[ωB97M-V/SMD//B3LYP-D4] third intermediate in the aqueous cleavage of the Si-O bond of SiF3-OB(OH)2 (a cluster model of borosilicate glass) by F⁻, 3 further explicit waters, etchant at 1 mol/L, associative path; at this point: adduct: Wiberg bond index of the Si–O bond to the leaving group = 0.30, central Si atomic charge (IAO) = 1.99 e, IAO charge on the leaving O = -0.70 e
[ωB97M-V/SMD//B3LYP-D4] third transition state in the aqueous cleavage of the Si-O bond of SiF3-OSO2OH (a cluster model of SiO2 in sulfuric acid) by water (helped by H3PO4), 3 further explicit waters, etchant at 1 mol/L, associative path; at this point: H transfer: Wiberg bond index of the Si–O bond to the leaving group = 0.45, central Si atomic charge (IAO) = 1.95 e, IAO charge on the leaving O = -0.93 e
[ωB97M-V/SMD//B3LYP-D4] second transition state in the aqueous cleavage of the Si-O bond of SiF3-OGe(OH)3 (a cluster model of SiGe's oxide) by HF with H3O⁺, 3 further explicit waters, etchant at 1 mol/L, its parts already together, associative path; at this point: Si-O forms: Wiberg bond index of the Si–O bond to the leaving group = 0.59, central Si atomic charge (IAO) = 2.04 e, IAO charge on the leaving O = -0.93 e, Si-O Wiberg bond order (forming bond) = 0.07
[ωB97M-V/SMD//B3LYP-D4] second transition state in the aqueous cleavage of the Si-O bond of SiF3-OSi(OH)3 (a cluster model of SiO2) by water (helped by ethylenediamine), 3 further explicit waters, etchant at 1 mol/L, associative path; at this point: 2 H transfers: Wiberg bond index of the Si–O bond to the leaving group = 0.70, central Si atomic charge (IAO) = 2.02 e, IAO charge on the leaving O = -1.04 e
[ωB97M-V/SMD//B3LYP-D4] first activated complex formed as H2SO4 splits the silicon–oxygen bond of Si(OSiH3)F2-OSiH3 (a cluster mimicking SiO2) in aqueous solution, 3 further explicit waters, etchant at 1 mol/L, its parts already together, associative path; at this point: Si-O forms: Wiberg bond index of the Si–O bond to the leaving group = 0.72, central Si atomic charge (IAO) = 2.00 e, IAO charge on the leaving O = -1.01 e, Si-O Wiberg bond order (forming bond) = 0.23
[ωB97M-V/SMD//B3LYP-D4] the intermediate in the aqueous cleavage of the Si-O bond of Si(CH3)(OH)2-OSiH3 (a cluster model of a low-k organosilicate) by H2PO4⁻, 3 further explicit waters, etchant at 1 mol/L, associative path; at this point: adduct: Wiberg bond index of the Si–O bond to the leaving group = 0.51, central Si atomic charge (IAO) = 1.76 e, IAO charge on the leaving O = -1.02 e
[ωB97M-V/SMD//B3LYP-D4] third transition state in the aqueous cleavage of the Si-O bond of SiF3-OAs(OH)2 (a cluster model of arsenic-doped oxide) by water, 3 further explicit waters, in pure water, associative path; at this point: H transfer: Wiberg bond index of the Si–O bond to the leaving group = 0.60, central Si atomic charge (IAO) = 2.00 e, IAO charge on the leaving O = -0.84 e
[ωB97M-V/SMD//B3LYP-D4] the third intermediate in the aqueous cleavage of the Si-O bond of SiF3-OB(OH)3⁻ (a cluster model of borosilicate glass) by water, 3 further explicit waters, in pure water, associative path; at this point: adduct: Wiberg bond index of the Si–O bond to the leaving group = 0.45, central Si atomic charge (IAO) = 2.02 e, IAO charge on the leaving O = -0.75 e
[ωB97M-V/SMD//B3LYP-D4] second transition state for hydrolysis of the Si–O bond in the SiO2 cluster model Si(OH)2F-OSi(OH)3 in water, 3 further explicit waters, in pure water, associative path; at this point: H transfer: Wiberg bond index of the Si–O bond to the leaving group = 0.58, central Si atomic charge (IAO) = 1.93 e, IAO charge on the leaving O = -1.05 e
[ωB97M-V/SMD//B3LYP-D4] second transition state in the aqueous cleavage of the Si-O bond of Si(OH)F2-OH by F⁻, 3 further explicit waters, etchant at 1 mol/L, associative path; at this point: Si-O forms: Wiberg bond index of the Si–O bond to the leaving group = 0.62, central Si atomic charge (IAO) = 1.97 e, IAO charge on the leaving O = -0.88 e, Si-O Wiberg bond order (forming bond) = 0.15
[ωB97M-V/SMD//B3LYP-D4] third intermediate in the aqueous cleavage of the Si-O bond of SiF3-OSi(CH3)3 (a cluster model of a silylated oxide or low-k film) by HF with H3O⁺, 3 further explicit waters, etchant at 1 mol/L, its parts already together, associative path; at this point: adduct: Wiberg bond index of the Si–O bond to the leaving group = 0.43, central Si atomic charge (IAO) = 2.00 e, IAO charge on the leaving O = -0.81 e
[ωB97M-V/SMD//B3LYP-D4] first intermediate in the aqueous cleavage of the Si-O bond of Si(OSiH3)2F-OSiH3 (a cluster model of SiO2) by water (helped by NH3), 3 further explicit waters, etchant at 1 mol/L, associative path; at this point: adduct: Wiberg bond index of the Si–O bond to the leaving group = 0.53, central Si atomic charge (IAO) = 1.88 e, IAO charge on the leaving O = -1.02 e
[ωB97M-V/SMD//B3LYP-D4] intermediate in the aqueous cleavage of the Si-O bond of SiH3-OH by F⁻, 3 further explicit waters, etchant at 1 mol/L, associative path; at this point: adduct: Wiberg bond index of the Si–O bond to the leaving group = 0.47, central Si atomic charge (IAO) = 1.07 e, IAO charge on the leaving O = -0.87 e, Wiberg bond order (WBO) of the new silicon–fluorine bond = 0.41
[ωB97M-V/SMD//B3LYP-D4] second transition state in the aqueous cleavage of the Si-O bond of Si(OH)2-O in the ring Si(OH)2O(SiH2O) (a cluster model of strained SiO2) by water (helped by H3PO4), 3 further explicit waters, etchant at 1 mol/L, associative path; at this point: Si-O breaks and 3 H transfers: Wiberg bond index of the Si–O bond to the leaving group = 0.35, central Si atomic charge (IAO) = 1.89 e, IAO charge on the leaving O = -0.98 e
[ωB97M-V/SMD//B3LYP-D4] first activated complex formed as H3PO4 splits the silicon–oxygen bond of Si(OSiH3)F2-OSiH3 (a cluster mimicking SiO2) in aqueous solution, 3 further explicit waters, etchant at 1 mol/L, associative path; at this point: Si-O forms: Wiberg bond index of the Si–O bond to the leaving group = 0.75, central Si atomic charge (IAO) = 2.00 e, IAO charge on the leaving O = -1.01 e, Si-O Wiberg bond order (forming bond) = 0.21
[ωB97M-V/SMD//B3LYP-D4] intermediate in the aqueous cleavage of the Si-O bond of Si(OH)3-OH by HF2⁻, no further explicit waters, etchant at 1 mol/L, associative path; at this point: adduct: Wiberg bond index of the Si–O bond to the leaving group = 0.69, central Si atomic charge (IAO) = 1.91 e, IAO charge on the leaving O = -0.94 e, Wiberg bond order (WBO) of the new silicon–fluorine bond = 0.47
[ωB97M-V/SMD//B3LYP-D4] first transition state in the aqueous cleavage of the Si-O bond of Si(OH)3-OH by H2O2 (keeping its O-O bond), 3 further explicit waters, etchant at 1 mol/L, associative path; at this point: Si-O forms and H transfer: Wiberg bond index of the Si–O bond to the leaving group = 0.66, central Si atomic charge (IAO) = 1.88 e, IAO charge on the leaving O = -0.88 e, Si-O Wiberg bond order (forming bond) = 0.37
[ωB97M-V/SMD//B3LYP-D4] the intermediate in the aqueous cleavage of the Si-O bond of Si(OH)3-OSiH3 (a cluster model of SiO2) by HF, no further explicit waters, etchant at 1 mol/L, associative path; at this point: adduct: Wiberg bond index of the Si–O bond to the leaving group = 0.69, central Si atomic charge (IAO) = 1.94 e, IAO charge on the leaving O = -1.03 e, Wiberg bond order (WBO) of the new silicon–fluorine bond = 0.53
[ωB97M-V/SMD//B3LYP-D4] second intermediate in the aqueous cleavage of the Si-O bond of Si(NH2)(OH)2-OSiH3 (a cluster model of silicon oxynitride) by water (helped by H3PO4), 3 further explicit waters, etchant at 1 mol/L, associative path; at this point: adduct: Wiberg bond index of the Si–O bond to the leaving group = 0.57, central Si atomic charge (IAO) = 1.85 e, IAO charge on the leaving O = -1.01 e
[ωB97M-V/SMD//B3LYP-D4] third transition state in the aqueous cleavage of the Si-O bond of Si(OSiH3)F2-OSiH3 (a cluster model of SiO2) by acid hydrolysis with H3O⁺, 3 further explicit waters, etchant at 1 mol/L, associative path; at this point: H transfer: Wiberg bond index of the Si–O bond to the leaving group = 0.70, central Si atomic charge (IAO) = 2.00 e, IAO charge on the leaving O = -1.01 e
[ωB97M-V/SMD//B3LYP-D4] Si(OH)3-OSi(OH)F2 cluster model of SiO2 at the second transition state of H3PO4-mediated Si–O bond hydrolysis in water, 3 further explicit waters, etchant at 1 mol/L, associative path; at this point: H transfer: Wiberg bond index of the Si–O bond to the leaving group = 0.52, central Si atomic charge (IAO) = 1.89 e, IAO charge on the leaving O = -1.03 e
[ωB97M-V/SMD//B3LYP-D4] second intermediate in the aqueous cleavage of the Si-O bond of SiF3-OB(OH)2 (a cluster model of borosilicate glass) by HF2⁻, 3 further explicit waters, etchant at 1 mol/L, associative path; at this point: adduct: Wiberg bond index of the Si–O bond to the leaving group = 0.55, central Si atomic charge (IAO) = 1.99 e, IAO charge on the leaving O = -0.87 e
[ωB97M-V/SMD//B3LYP-D4] second transition state in the aqueous cleavage of the Si-O bond of Si(OH)3-OSi(OH)3 (a cluster model of SiO2) by two HF, 3 further explicit waters, etchant at 1 mol/L, its parts already together, associative path; at this point: Si-O breaks and 2 H transfers: Wiberg bond index of the Si–O bond to the leaving group = 0.20, central Si atomic charge (IAO) = 1.97 e, IAO charge on the leaving O = -0.89 e
[ωB97M-V/SMD//B3LYP-D4] first intermediate in the aqueous cleavage of the Si-O bond of Si(CH2Cl)(OH)2-OSiH3 (a cluster model of a low-k film or a silane's monolayer) by HF with H3O⁺, 3 further explicit waters, etchant at 1 mol/L, its parts already together, associative path; at this point: adduct: Wiberg bond index of the Si–O bond to the leaving group = 0.71, central Si atomic charge (IAO) = 1.83 e, IAO charge on the leaving O = -1.01 e, Wiberg bond order (WBO) of the new silicon–fluorine bond = 0.51
[ωB97M-V/SMD//B3LYP-D4] intermediate in the aqueous cleavage of the Si-O bond of Si(OH)3-OH by HO2⁻ (keeping its O-O bond), 3 further explicit waters, etchant at 1 mol/L, associative path; at this point: adduct: Wiberg bond index of the Si–O bond to the leaving group = 0.68, central Si atomic charge (IAO) = 1.86 e, IAO charge on the leaving O = -0.93 e
[ωB97M-V/SMD//B3LYP-D4] third transition state of the Si-O cleavage reaction in the aqueous etching of SiO2 by HF (modeled with the Si(OSiH3)F2-OSiH3 cluster), 4 further explicit waters, etchant at 1 mol/L, associative path; at this point: H transfer: Wiberg bond index of the Si–O bond to the leaving group = 0.44, central Si atomic charge (IAO) = 1.94 e, IAO charge on the leaving O = -0.88 e
[ωB97M-V/SMD//B3LYP-D4] the second transition state in the aqueous cleavage of the Si-O bond of SiH3-OSiH3 (a cluster model of hydrogen silsesquioxane) by HF with H3O⁺, 3 further explicit waters, etchant at 1 mol/L, its parts already together, associative path; at this point: H transfer: Wiberg bond index of the Si–O bond to the leaving group = 0.43, central Si atomic charge (IAO) = 1.03 e, IAO charge on the leaving O = -0.94 e
[ωB97M-V/SMD//B3LYP-D4] intermediate in the aqueous cleavage of the Si-O bond of Si(C2H5)(OH)2-OSiH3 (a cluster model of a low-k film or a silane's monolayer) by acid hydrolysis with H3O⁺, 3 further explicit waters, etchant at 1 mol/L, associative path; at this point: adduct: Wiberg bond index of the Si–O bond to the leaving group = 0.45, central Si atomic charge (IAO) = 1.78 e, IAO charge on the leaving O = -0.86 e
[ωB97M-V/SMD//B3LYP-D4] the second intermediate in the aqueous cleavage of the Si-O bond of SiF3-OB(OH)2 (a cluster model of borosilicate glass) by OH⁻, 3 further explicit waters, etchant at 1 mol/L, associative path; at this point: adduct: Wiberg bond index of the Si–O bond to the leaving group = 0.51, central Si atomic charge (IAO) = 1.95 e, IAO charge on the leaving O = -0.87 e
[ωB97M-V/SMD//B3LYP-D4] second intermediate in the aqueous cleavage of the Si-O bond of Si(OH)2-O in the ring Si(OH)2O(Si(OH)2O)2 (a cluster model of strained SiO2) by acid hydrolysis with H3O⁺, 3 further explicit waters, etchant at 1 mol/L, associative path; at this point: adduct: Wiberg bond index of the Si–O bond to the leaving group = 0.36, central Si atomic charge (IAO) = 1.91 e, IAO charge on the leaving O = -0.85 e
[ωB97M-V/SMD//B3LYP-D4] first transition state in SiO2 etching by aqueous HF with H3O⁺, modeled as Si-O bond breaking in the SiF3-OSi(OH)2F cluster, 3 further explicit waters, etchant at 1 mol/L, its parts already together, associative path; at this point: Si-F forms and H transfer: Wiberg bond index of the Si–O bond to the leaving group = 0.74, central Si atomic charge (IAO) = 2.10 e, IAO charge on the leaving O = -1.02 e, Si-F Wiberg bond order (forming bond) = 0.20
[ωB97M-V/SMD//B3LYP-D4] first transition state in the aqueous cleavage of the Si-O bond of SiF-O at a corner of the cage Si4O6, whose other corners bear H (a cluster model of SiO2) by HF2⁻, 3 further explicit waters, etchant at 1 mol/L, associative path; at this point: Si-F forms: Wiberg bond index of the Si–O bond to the leaving group = 0.71, central Si atomic charge (IAO) = 1.99 e, IAO charge on the leaving O = -1.01 e, Si-F Wiberg bond order (forming bond) = 0.08